{"formula": "tetragonal TaRh", "sg": "P4/mmm, No. 123", "xc": "PBEsol+DMFT", "largest screened d-shell local moment in the paramagnetic phase [Bohr magnetons]": 0.000, "largest instantaneous d-electron local moment [Bohr magnetons]": 1.254, "mass enhancement m*/m": 1.035}
{"formula": "monoclinic CuC2N2S2", "sg": "C2/m, No. 12", "xc": "PBEsol+DMFT", "largest screened d-shell local moment in the paramagnetic phase [Bohr magnetons]": 0.047, "largest instantaneous d-electron local moment [Bohr magnetons]": 0.363, "mass enhancement m*/m": 1.007}
{"formula": "antiperovskite Co3ZnC", "xc": "PBEsol+DMFT", "largest screened d-shell local moment in the paramagnetic phase [Bohr magnetons]": 0.367, "largest instantaneous d-electron local moment [Bohr magnetons]": 1.440, "mass enhancement m*/m": 1.917}
{"formula": "orthorhombic SrRh2Sn2", "sg": "Fmmm, No. 69", "xc": "PBEsol+DMFT", "largest screened d-shell local moment in the paramagnetic phase [Bohr magnetons]": 0.035, "largest instantaneous d-electron local moment [Bohr magnetons]": 1.139, "mass enhancement m*/m": 1.067}
{"formula": "monoclinic MnSnS4", "sg": "P2/m, No. 10", "case": "+4.5% shear, axes [010] and [001]", "xc": "PBEsol+DMFT", "largest screened d-shell local moment in the paramagnetic phase [Bohr magnetons]": 3.103, "largest instantaneous d-electron local moment [Bohr magnetons]": 3.342}
{"formula": "cubic MgNiCuSn", "sg": "F-43m, No. 216", "xc": "PBEsol+DMFT", "largest screened d-shell local moment in the paramagnetic phase [Bohr magnetons]": 0.035, "largest instantaneous d-electron local moment [Bohr magnetons]": 0.866, "mass enhancement m*/m": 1.115}
{"formula": "monoclinic Ag2FeInO4", "sg": "C2/m, No. 12", "xc": "PBEsol+DMFT", "largest screened d-shell local moment in the paramagnetic phase [Bohr magnetons]": 4.745, "largest instantaneous d-electron local moment [Bohr magnetons]": 4.769}
{"formula": "cubic ordered Ba0.5Sr0.5FeN3", "sg": "Fm-3m, No. 225", "xc": "PBEsol+DMFT", "largest screened d-shell local moment in the paramagnetic phase [Bohr magnetons]": 0.577, "largest instantaneous d-electron local moment [Bohr magnetons]": 1.852, "mass enhancement m*/m": 1.344}
{"formula": "trigonal Ti2Sn3S7Se3", "sg": "P3m1, No. 156", "xc": "PBEsol+DMFT", "largest screened d-shell local moment in the paramagnetic phase [Bohr magnetons]": 0.046, "largest instantaneous d-electron local moment [Bohr magnetons]": 1.431}
{"formula": "Rb2PdS2", "sg": "Immm", "xc": "PBEsol+DMFT", "largest screened d-shell local moment in the paramagnetic phase [Bohr magnetons]": 0.000, "largest instantaneous d-electron local moment [Bohr magnetons]": 0.789}
{"formula": "NiAl4", "sg": "R-3m", "xc": "PBEsol+DMFT", "largest screened d-shell local moment in the paramagnetic phase [Bohr magnetons]": 0.056, "largest instantaneous d-electron local moment [Bohr magnetons]": 0.943, "mass enhancement m*/m": 1.081}
{"formula": "tetragonal MoNi2Al", "sg": "P4/mmm, No. 123", "xc": "PBEsol+DMFT", "largest screened d-shell local moment in the paramagnetic phase [Bohr magnetons]": 0.110, "largest instantaneous d-electron local moment [Bohr magnetons]": 1.774, "mass enhancement m*/m": 1.261}
{"formula": "MgTiGa2", "sg": "P4/mmm", "case": "on the lattice of MgZrGa2", "xc": "PBEsol+DMFT", "largest screened d-shell local moment in the paramagnetic phase [Bohr magnetons]": 0.294, "largest instantaneous d-electron local moment [Bohr magnetons]": 1.709, "mass enhancement m*/m": 1.308}
{"formula": "tetragonal SrMn2As2", "sg": "I4/mmm, No. 139", "case": "under 0.5 GPa pressure", "xc": "PBEsol+DMFT", "largest screened d-shell local moment in the paramagnetic phase [Bohr magnetons]": 4.492, "largest instantaneous d-electron local moment [Bohr magnetons]": 4.550}
{"formula": "Ti2VAg", "sg": "P42/mmc", "xc": "PBEsol+DMFT", "largest screened d-shell local moment in the paramagnetic phase [Bohr magnetons]": 0.624, "largest instantaneous d-electron local moment [Bohr magnetons]": 2.118, "mass enhancement m*/m": 1.398}
{"formula": "ferroelectric LiNbO3", "case": "under 12 GPa pressure", "xc": "PBEsol+DMFT", "largest screened d-shell local moment in the paramagnetic phase [Bohr magnetons]": 0.006, "largest instantaneous d-electron local moment [Bohr magnetons]": 1.356}
{"formula": "tetragonal CaAuPdGe2", "sg": "I-4m2, No. 119", "xc": "PBEsol+DMFT", "largest screened d-shell local moment in the paramagnetic phase [Bohr magnetons]": 0.001, "largest instantaneous d-electron local moment [Bohr magnetons]": 0.679, "mass enhancement m*/m": 1.006}
{"formula": "cubic Ba2FeTaO6", "sg": "Fm-3m, No. 225", "xc": "PBEsol+DMFT", "remark": "not the ground state", "largest screened d-shell local moment in the paramagnetic phase [Bohr magnetons]": 4.714, "largest instantaneous d-electron local moment [Bohr magnetons]": 4.740}
{"formula": "tetragonal MnSiAl", "sg": "P4_2/mmc, No. 131", "xc": "PBEsol+DMFT", "largest screened d-shell local moment in the paramagnetic phase [Bohr magnetons]": 0.846, "largest instantaneous d-electron local moment [Bohr magnetons]": 2.001, "mass enhancement m*/m": 2.245}
{"formula": "tetragonal BaMnP", "sg": "P4/nmm, No. 129", "xc": "PBEsol+DMFT", "largest screened d-shell local moment in the paramagnetic phase [Bohr magnetons]": 1.637, "largest instantaneous d-electron local moment [Bohr magnetons]": 2.440, "mass enhancement m*/m": 3.248}
{"formula": "MgRh2Ga", "sg": "Fm-3m", "xc": "PBEsol+DMFT", "largest screened d-shell local moment in the paramagnetic phase [Bohr magnetons]": 0.005, "largest instantaneous d-electron local moment [Bohr magnetons]": 1.096, "mass enhancement m*/m": 1.111}
{"formula": "tetragonal PdCo8", "sg": "I4/mmm, No. 139", "case": "biaxially strained by +2% in the (001) plane", "xc": "PBEsol+DMFT", "largest screened d-shell local moment in the paramagnetic phase [Bohr magnetons]": 1.065, "largest instantaneous d-electron local moment [Bohr magnetons]": 1.710, "mass enhancement m*/m": 2.908}
{"formula": "hexagonal CrGe2", "sg": "P6_222, No. 180", "xc": "PBEsol+DMFT", "largest screened d-shell local moment in the paramagnetic phase [Bohr magnetons]": 0.263, "largest instantaneous d-electron local moment [Bohr magnetons]": 1.988}
{"formula": "monoclinic VAs4", "sg": "C2/c, No. 15", "xc": "PBEsol+DMFT", "largest screened d-shell local moment in the paramagnetic phase [Bohr magnetons]": 0.690, "largest instantaneous d-electron local moment [Bohr magnetons]": 2.026, "mass enhancement m*/m": 1.674}